a single Al adatom at a B step (with a triangular microfacet), with Co in every second site of its edge, of Al(111)
functional: RPBE
remark: the same calculation in r2SCAN+rVV10 missed its lab check on barriers; the adatom is metastable, as it's lower once it enters or rearranges the surface; the adatom is partly embedded, or the surface buckles under it; the clean slab's structure differs between functionals; the added element's arrangement is assumed
hopping barrier along the step's foot: 0.799 eV

isolated Rh adatom on Zn(0001) at an A step (square microfacet)
functional: r2SCAN+rVV10
remark: this method missed its lab check on barriers; the adatom is metastable, as it's lower once it enters or rearranges the surface; a lower route may have been missed; the adatom is partly embedded, or the surface buckles under it
hopping barrier along the step's foot: 0.239 eV

isolated Bi adatom on Hf(0001) at an A step (square microfacet)
functional: r2SCAN+rVV10
remark: this method missed its lab check on barriers; the program warned about an electronic state; the slab's magnetism may be an artefact
hopping barrier along the step's foot: 0.226 eV
barrier for descending the step by exchange, from its upper edge: 0.552 eV
Ehrlich-Schwoebel barrier by exchange (descent saddle less terrace saddle): 0.500 eV